With HSE06-D3(BJ)//r2SCAN+rVV10, we obtain for the etch step (*Si)GeH2(OH) + HCl(g) → *SiH + GeH2Cl(OH)(g) (HCl breaking the last Ge-Si back bond) on Si(111), with one H on each top Si atom (1.15 nm² cell) (remark: its k-points omit Γ, so the gap may be too wide) a calculated Eg of the thin slab before reaction, surface states included of 1.85 eV, a position of the slab's highest filled level prior to reaction, with the vacuum level set to zero of -5.58 eV, a lowest unoccupied level of the slab relative to the vacuum level before reaction of -3.73 eV, a calculated HOMO–LUMO gap of the thin slab at the transition state, including surface states of 1.85 eV, a calculated gap between the highest occupied and lowest unoccupied levels of the thin slab, surface states included, after the step and loss of any gaseous product of 1.85 eV and a highest occupied orbital energy ε_HOMO of the slab relative to E_vac (post-step, any volatile product removed) of -5.30 eV.
Calculations on the etch step (*O)3SiF + CF4(g) → (*O)2SiF2 + *OCF3 (CF4 breaking the Si-O back bond) on α-cristobalite SiO2(101) with a surface fluorine density of 4.9 nm⁻² (1.63 nm² cell) with HSE06-D3(BJ)//r2SCAN+rVV10 yield a calculated Eg of the thin slab before reaction, surface states included of 8.23 eV, a position of the slab's highest filled level prior to reaction, with the vacuum level set to zero of -10.3 eV, a lowest unoccupied level of the slab relative to the vacuum level before reaction of -2.07 eV, a calculated HOMO–LUMO gap of the thin slab at the transition state, including surface states of 3.52 eV and a calculated Eg of the thin slab with adsorbed products, surface states included of 8.27 eV.